Computed values

Q: What does r²SCAN+U give for Ca$_{6}$YMnB$_{6}$O$_{18}$ (P$\bar{1}$, triclinic)?
A: The thermal-conductivity-weighted median phonon mean free path Λ$_{50}$ at 300 K (Boltzmann transport, r2SCAN with Hubbard U) is 2.0 nm and the four-phonon scattering fraction for heat-carrying modes at 300 K from the Boltzmann transport equation with r2SCAN+U is 25.2 %.

Task: estimate the r²SCAN+U result for NiAsO$_{3}$ (P1, triclinic).
Answer: thermal-conductivity-weighted median phonon mean free path Λ$_{50}$ at 300 K (Boltzmann transport, r2SCAN with Hubbard U) 41.1 nm and four-phonon scattering fraction for heat-carrying modes at 300 K from the Boltzmann transport equation with r2SCAN+U 5.0 %

Task: estimate the r²SCAN+U result for Cu$_{3}$BaO$_{4}$ (Cmmm, orthorhombic).
Answer: thermal-conductivity-weighted median phonon mean free path Λ$_{50}$ at 300 K (Boltzmann transport, r2SCAN with Hubbard U) 9.0 nm and four-phonon scattering fraction for heat-carrying modes at 300 K from the Boltzmann transport equation with r2SCAN+U 8.3 %

Q: What does r²SCAN+U give for cobalt blue (CoAl$_{2}$O$_{4}$)?
A: The thermal-conductivity-weighted median phonon mean free path Λ$_{50}$ at 300 K (Boltzmann transport, r2SCAN with Hubbard U) is 89.8 nm and the four-phonon scattering fraction for heat-carrying modes at 300 K from the Boltzmann transport equation with r2SCAN+U is 2.7 %.

Task: estimate the r²SCAN+U result for Mn5VO8 (P-1).
Answer: thermal-conductivity-weighted median phonon mean free path Λ$_{50}$ at 300 K (Boltzmann transport, r2SCAN with Hubbard U) 37.9 nm, four-phonon scattering fraction for heat-carrying modes at 300 K from the Boltzmann transport equation with r2SCAN+U 7.7 % and increase in κ$_{L}$ for isotopically pure versus natural material at 300 K in r2SCAN+U 0 %

Q: What does r²SCAN+U give for LaMoO3 (Pnma)?
A: The thermal-conductivity-weighted median phonon mean free path Λ$_{50}$ at 300 K (Boltzmann transport, r2SCAN with Hubbard U) is 41.5 nm and the four-phonon scattering fraction for heat-carrying modes at 300 K from the Boltzmann transport equation with r2SCAN+U is 8.3 %.

Q: What does r²SCAN+U give for V$_{3}$Li$_{4}$OF$_{11}$ (P1, triclinic)?
A: The thermal-conductivity-weighted median phonon mean free path Λ$_{50}$ at 300 K (Boltzmann transport, r2SCAN with Hubbard U) is 13.3 nm and the four-phonon scattering fraction for heat-carrying modes at 300 K from the Boltzmann transport equation with r2SCAN+U is 15.6 %.

Q: What does r²SCAN+U give for Sr2Mn2O5 (Pbam)?
A: The thermal-conductivity-weighted median phonon mean free path Λ$_{50}$ at 300 K (Boltzmann transport, r2SCAN with Hubbard U) is 20.0 nm and the four-phonon scattering fraction for heat-carrying modes at 300 K from the Boltzmann transport equation with r2SCAN+U is 7.9 %.

Q: What does r²SCAN+U give for Ga2VO4 (Imma)?
A: The thermal-conductivity-weighted median phonon mean free path Λ$_{50}$ at 300 K (Boltzmann transport, r2SCAN with Hubbard U) is 118.4 nm and the relative weight of four-phonon (4ph) interactions in the overall scattering of heat-conducting phonons at 300 K from r2SCAN+U is 3 %.

Task: estimate the r²SCAN+U result for Ni$_{3}$LiO$_{4}$ (C2/m, monoclinic).
Answer: thermal-conductivity-weighted median phonon mean free path Λ$_{50}$ at 300 K (Boltzmann transport, r2SCAN with Hubbard U) 44.9 nm, four-phonon scattering fraction for heat-carrying modes at 300 K from the Boltzmann transport equation with r2SCAN+U 9.2 % and increase in κ$_{L}$ for isotopically pure versus natural material at 300 K in r2SCAN+U 1.3 %

Task: estimate the r²SCAN+U result for MgMo2O4 (Fd-3m).
Answer: thermal-conductivity-weighted median phonon mean free path Λ$_{50}$ at 300 K (Boltzmann transport, r2SCAN with Hubbard U) 166.7 nm and four-phonon scattering fraction for heat-carrying modes at 300 K from the Boltzmann transport equation with r2SCAN+U 19.0 %

Q: What does r²SCAN+U give for WZrO$_{4}$ (I4$_{1}$/amd, tetragonal)?
A: The thermal-conductivity-weighted median phonon mean free path Λ$_{50}$ at 300 K (Boltzmann transport, r2SCAN with Hubbard U) is 30.1 nm, the four-phonon scattering fraction for heat-carrying modes at 300 K from the Boltzmann transport equation with r2SCAN+U is 4.0 % and the increase in κ$_{L}$ for isotopically pure versus natural material at 300 K in r2SCAN+U is 0.49 %.

Q: What does r²SCAN+U give for FeTi2O5 (Cmcm)?
A: The thermal-conductivity-weighted median phonon mean free path Λ$_{50}$ at 300 K (Boltzmann transport, r2SCAN with Hubbard U) is 54.2 nm and the four-phonon scattering fraction for heat-carrying modes at 300 K from the Boltzmann transport equation with r2SCAN+U is 8.3 %.

Task: estimate the r²SCAN+U result for CrF$_{3}$ (chromium(III) fluoride) (R$\bar{3}$c, rhombohedral).
Answer: thermal-conductivity-weighted median phonon mean free path Λ$_{50}$ at 300 K (Boltzmann transport, r2SCAN with Hubbard U) 34.5 nm and four-phonon scattering fraction for heat-carrying modes at 300 K from the Boltzmann transport equation with r2SCAN+U 6.4 %

Q: What does r²SCAN+U give for MoCu$_{2}$O$_{5}$ (C2/m, monoclinic)?
A: The thermal-conductivity-weighted median phonon mean free path Λ$_{50}$ at 300 K (Boltzmann transport, r2SCAN with Hubbard U) is 10.1 nm and the four-phonon scattering fraction for heat-carrying modes at 300 K from the Boltzmann transport equation with r2SCAN+U is 26.0 %.

Task: estimate the r²SCAN+U result for MnCeTeO$_{6}$ (P$\bar{3}$1c, trigonal).
Answer: thermal-conductivity-weighted median phonon mean free path Λ$_{50}$ at 300 K (Boltzmann transport, r2SCAN with Hubbard U) 29.1 nm and four-phonon scattering fraction for heat-carrying modes at 300 K from the Boltzmann transport equation with r2SCAN+U 2.3 %